OsIn3 in P42/mnm, tetragonal
functional: r2SCAN
ΔEf: -0.1 eV per atom

Ti6InSb2 in P-62m, hexagonal
functional: BLYP
remark: doubtful: it includes the strain energy of another functional's geometry
ΔEf: -0.2 eV per atom

SnPb2SiO8 in Cmmm, orthorhombic
functional: r2SCAN
ΔEf: -1.6 eV per atom

MgPbHg2S4 in Cm, monoclinic
functional: HSE06
ΔEf: -0.6 eV per atom

TiWCN in Amm2, orthorhombic
functional: r2SCAN
ΔEf: -0.8 eV per atom

barium pyroarsenate (Ba2As2O7) in Imma, orthorhombic
functional: SevenNet-l3i5 (machine-learned potential)
ΔEf: -1.7 eV per atom

TiAgCuSn in F-43m, cubic
functional: LDA
ΔEf: 0.0 eV per atom

LaSiAl in P63/mmc, hexagonal
functional: PBEsol
ΔEf: -0.7 eV per atom

NbPt in P4/mmm, tetragonal
functional: RPA@r2SCAN
ΔEf: -0.7 eV per atom

Y2PdTe in R-3m, rhombohedral
functional: r2SCAN+SOC
ΔEf: -1.2 eV per atom

T′-La2PdO4
functional: RPA@r2SCAN
ΔEf: -2.7 eV per atom

Cd4SeTe3 in Pmm2, orthorhombic
functional: PET-MAD-S 1.6+D3(BJ) (machine-learned potential)
ΔEf: -0.6 eV per atom

Pb2Ge7Si in Imm2, orthorhombic
functional: PET-OMAD-S (machine-learned potential)
ΔEf: 0.2 eV per atom

In3GaP4 in Pm
functional: HSE06
remark: doubtful: it includes the strain energy of another functional's geometry
ΔEf: -0.4 eV per atom

WPtNi2 in I-4m2
functional: HSE06
ΔEf: -0.1 eV per atom

W2VSi2 in P4/mbm, tetragonal
functional: vdW-DF-cx
remark: doubtful: it includes the strain energy of another functional's geometry
ΔEf: -0.1 eV per atom

Au2InGaO4 in P-6m2, hexagonal
functional: r2SCAN+D3(BJ)
ΔEf: -1.2 eV per atom

K2MgCdBi2 in P-4m2, tetragonal
functional: WC
ΔEf: -0.4 eV per atom

Rb2TlAsO4 in Imm2, orthorhombic
functional: PBEsol
ΔEf: -1.5 eV per atom

Ru2AlSi2 in P-3m1, trigonal
functional: AM05
ΔEf: -0.4 eV per atom

MoRhP in P-62m, hexagonal
functional: MACE-MPA-0 (machine-learned potential)
ΔEf: -0.6 eV per atom

K2NiF4-type C2S
functional: PBEsol
ΔEf: -3.1 eV per atom
lab value: Ca2SiO4 (β-larnite, P21/c): formation enthalpy -2308 kJ/mol (298 K)

Cs2AlGaF8 in I4/mmm
functional: r2SCAN+D4
ΔEf: -3.4 eV per atom

CaRhO6Cl in P312, trigonal
functional: r2SCAN
ΔEf: -0.7 eV per atom